formula & space group & method & result \\
\hline
CoAsS & Pmn2$_1$, no. 31 & r2SCAN & rms displacement along one axis at 0 K (Co) 0.035 Å; rms displacement along one axis at 0 K (As) 0.035 Å; rms displacement along one axis at 0 K (S) 0.042 Å \\
CsPr(SO4)2 & Pnna & r2SCAN & mean on site force constant (Cs) 32 N/m; mean on site force constant (Pr) 200 N/m; mean on site force constant (S) 1228 N/m; mean on site force constant (O) 356 N/m \\